First-principles data

## B5Ga18GdN24(11-1) slab (space group P1, no. 1)
DFT-r2SCAN results
E_surf: 1.5 J/m2

## zirconium digermanide (ZrGe2) (space group P6_222, no. 180), (10-10) surface
DFT-r2SCAN results
E_surf: 1.3 J/m2

## sodium hexahydroxostannate(IV) (Na2Sn(OH)6) (space group R-3, no. 148), (0001) surface
DFT-r2SCAN results
E_surf: 0.2 J/m2

## Au2PtZr(010) slab (space group Pmmn, no. 59)
DFT-r2SCAN results
E_surf: 1.4 J/m2

## tetragonal scheelite BiVO4 (space group I41/a), (112) surface
r2SCAN+U results
E_surf: 0.5 J/m2

## LaBO3 (space group C2/c), (31-1) surface
DFT-r2SCAN results
E_surf: 0.7 J/m2

## Cu3O4Y(110) slab (space group Pm-3n, no. 223)
DFT-r2SCAN results
E_surf: 1.1 J/m2

## hexagonal ZrP (space group P63/mmc), (10-10) surface
DFT-r2SCAN results
E_surf: 1.4 J/m2

## B6TaTi2(20-25) slab (space group R-3m, no. 166)
DFT-r2SCAN results
E_surf: 3.1 J/m2

## Li2MgNi2 (space group R-3m), (01-12) surface, no spin
DFT-PBEsol results
remark: perhaps lowered by a distortion
E_surf: 0.7 J/m2

## BiCaNaO6W(221) slab (space group Pna2_1, no. 33)
DFT-r2SCAN results
E_surf: 0.5 J/m2

## AgInO6Si2(100) slab (space group C2/c, no. 15)
DFT-r2SCAN results
E_surf: 1.1 J/m2

## CMg6Zr2(0001) slab (space group P-3m1, no. 164)
DFT-r2SCAN results
E_surf: 0.7 J/m2

## Mg8Bi7 (space group P-3m1), (10-11) surface
r2SCAN+rVV10 results
E_surf: 0.5 J/m2

## NaMnFeO4 (space group Pmmn), (010) surface, another cut
DFT-r2SCAN results
remark: may be polar
E_surf: 1.2 J/m2

## Be49C17N10(001) slab (space group Cm, no. 8)
DFT-r2SCAN results
E_surf: 1.3 J/m2

## E-phase NiSiTi(201) slab, no spin
DFT-r2SCAN results
E_surf: 2.6 J/m2

## BaNb2O6 (space group P4), (001) surface
DFT-r2SCAN results
E_surf: 0.8 J/m2

## Co7Ge2(0001) slab (space group P-3m1, no. 164)
DFT-r2SCAN results
E_surf: 1.8 J/m2

## CaSi2Te6Y(20-1) slab (space group P2_1, no. 4)
r2SCAN+rVV10 results
E_surf: 0.4 J/m2

## Al3N4Y(10-1) slab (space group Cm, no. 8)
r2SCAN+rVV10 results
E_surf: 1.6 J/m2

## Cd2Zn3O5 (space group Pna21), (010) surface
DFT-r2SCAN results
E_surf: 1.1 J/m2

## Na3SeS2 (space group P-62m), (10-11) surface
r2SCAN+rVV10 results
E_surf: 0.4 J/m2

## tungstic oxide (WO3) (space group Pnma, no. 62), (010) surface
DFT-r2SCAN results
E_surf: 0.1 J/m2

## IrPRh(113) slab (space group P4_2/mmc, no. 131)
DFT-r2SCAN results
E_surf: 2.1 J/m2

## NaPSn(0001) slab (space group P6_3mc, no. 186)
r2SCAN+rVV10 results
remark: may be polar
E_surf: 0.8 J/m2

## K2PdSi5S12 (space group I4/mcm), (100) surface
DFT-r2SCAN results
E_surf: 0.1 J/m2

## Sc4Zr2Cu8Be12Zn3 (space group C2/m), (110) surface
DFT-r2SCAN results
E_surf: 2.0 J/m2

## Al2O6Te(100) slab (space group Pnma, no. 62)
DFT-r2SCAN results
E_surf: 1.8 J/m2

## Cu2Hf3Ir3Sb3Sc2Sn2(11-20) slab (space group P3m1, no. 156)
DFT-r2SCAN results
E_surf: 1.6 J/m2

## BiO4Pa(112) slab (space group I4_1/amd, no. 141)
DFT-r2SCAN results
E_surf: 0.6 J/m2

## CaLu2O4(100) slab (space group Fd-3m, no. 227)
DFT-r2SCAN results
E_surf: 1.2 J/m2